DFT results

orthorhombic Ni2LaAsN (space group Cmcm), +4.5% shear strain between [001] and [010] by LDA (VWN) → density of states within about 0.2 eV of the Fermi level 0.711 states/eV per atom